First-principles data

Sr2HfNbO6 [P4/mmm], +1.5% uniaxial strain along [110] by DFT-PBE => average DOS within approximately ±0.2 eV of the Fermi level 0.275 states/eV per atom, strain energy 2.821 meV atom⁻¹, applied uniaxial stress (σ > 0 for tension) 4.202 GPa
RuCo₃GeSi₃ [R3] by DFT-PBE => average DOS within approximately ±0.2 eV of the Fermi level 0.565 states/eV per atom, spin polarization P close to the Fermi level -53.45 %, max. atomic spin moment ms 0.310 μ_B
tin lead silicide (SnPb₅Si₂) [P3m1], P = 6 GPa by LDA+SOC => average DOS within approximately ±0.2 eV of the Fermi level 0.234 states/eV per atom
Al (aluminum) [Fm3̄m], P = 6 GPa by AM05 => average DOS within approximately ±0.2 eV of the Fermi level 0.359 states/eV per atom, mean Fermi velocity ⟨vF⟩ 14.71 10⁵ m/s
AgAlTe₂ (silver aluminum telluride) [Amm2], P = 2 GPa by PBE+D3(BJ) => average DOS within approximately ±0.2 eV of the Fermi level 0.242 states/eV per atom, mean Fermi velocity ⟨vF⟩ 8.896 10⁵ m/s
LiTiIr₂ intermetallic [Fm3̄m] by DFT-PBEsol => average DOS within approximately ±0.2 eV of the Fermi level 0.541 states/eV per atom, mean Fermi velocity ⟨vF⟩ 5.801 10⁵ m/s
Ni₃Al₄ intermetallic [R3̄m], +6.75% shear, axes [0001] and [11̄00] by DFT-PBEsol => average DOS within approximately ±0.2 eV of the Fermi level 0.561 states/eV per atom, strain energy 11.93 meV atom⁻¹, shearing stress (τ) 4.487 GPa
MnCo₃ intermetallic [Pm3̄m] by WC (remark: not the ground state; doubtful) => average DOS within approximately ±0.2 eV of the Fermi level 1.928 states/eV per atom, mean Fermi velocity ⟨vF⟩ 2.206 10⁵ m/s